Calculated properties

Compound, Case, Method, Remark, Smallest in absolute value of the three ¹⁷⁵Lu principal hyperfine couplings [MHz], Principal ¹⁷⁵Lu hyperfine value (middle in size) [MHz], Principal ¹⁷⁵Lu hyperfine value (largest in size) [MHz]
monoclinic hafnia, "(Lu_{Hf} + Si_{Hf}) complex, charge 0, spin 1/2, about C1 symmetry, nucleus: Lu with 7 O at 2.13 to 2.85 Å, part of the defect, 4.64 Å from the atom with the most spin", DFT-HSE06, "a lower, rearranged state exists; the isotropic part lacks core polarization", 4.46, 4.69, 13.3